First-principles data

InN in P6₃/mmc by HSE06 -> calculated band-gap energy 0.35 eV; vs measured: InN (P63mc): band gap 0.7 eV (approximate)
wurtzite SiC, +0.5% (0001) biaxial strain by PBE0@PBE -> calculated minimum direct band gap 5.625 eV; vs measured: unstrained SiC (3C, F-43m): smallest direct gap 6.0 eV (298 K)
Sr2TiSnO6 in Amm2 by HSEsol -> calculated band-gap energy 3.90 eV
ordered Sn₀.₅Ge₀.₅O₂ in Cmmm, -2% (001) biaxial strain by rigid-ion Morse (force field) -> V/N 10.4 A^3/atom
L10 MnPd in P4/mmm by GGA-PBE -> near-Fermi-level density of states (DOS, window half-width ≈ 0.4 eV) 0.464 states/eV per atom, largest on-site spin moment 3.830 Bohr magnetons; vs measured: MnPd (CuAuI type, P4/mmm): ordered moment 4.4 μB (for Mn, 298 K, neutron diffraction)
Mg₂Na₂CO in R3m by r²SCAN -> calculated band-gap energy 0.00 eV
Ti2NbN3 in C2/m, -1% biaxial strain in the (001) plane by GGA-PBEsol -> longest Ti bond length in the first coordination shell 2.128 angstrom, strain along the (001) plane normal 0.901 %
VSe₂ in R-3m, in the TaSe₂ lattice by PBE+D3(BJ) -> average electron speed at the Fermi level 2.479 10⁵ m/s, largest on-site spin moment 0.917 Bohr magnetons, direction-averaged ωp 2.301 eV, intraband plasma energy for polarisation parallel to the basal plane 2.778 eV, directionally averaged resistivity–mean free path product 31.96 10⁻¹⁶ Ω m², in-plane ρ0 × λ (⊥ c) 22.02 10⁻¹⁶ Ω m²
TiSrO₃ in P4mm by GGA-PBE -> calculated density 4.946 g/cm3, mean nearest-neighbour (NN) spacing 2.077 angstrom, unit-cell parameter a 3.932 angstrom, unit-cell parameter c 3.984 angstrom, mean bond length between the Sr site and its 4 nearest neighbours 2.718 angstrom; vs measured: TiSrO3 (perovskite, Pm-3m): density 5.12 g/cm³ (from unit-cell volume)
Sn₂CuAu in P-31m, ε_[1-100] = +1.2%, uniaxial by PBE+D3(BJ) -> V/N 21.2 A^3/atom
ZnSnMgO₃ in P3m1 by r²SCAN -> harmonic average of the effective mass of holes over crystal directions 4.008 mₑ
Pb3HfNb2O9 in Cmmm by GGA-PBE (remark: doubtful: it includes the strain energy of another functional's geometry) -> heat of formation -2.14 eV per atom
TiVSi4 in F222, +2% biaxial strain in the (100) plane by GGA-PBE -> V/N 14.0 A^3/atom
ordered Ge₀.₄Si₀.₆ in R-3m by MACE-MPA-0 (machine-learned potential) -> V/N 21.4 A^3/atom
AlGaIn₂P₄ in P1, Cm-ordered, unlike-pair fraction 46% by PBE+D3(BJ) -> V/N 22.9 A^3/atom
Cr₂RbCs₃O₅ in Cm by PBE+U -> heat of formation -1.74 eV per atom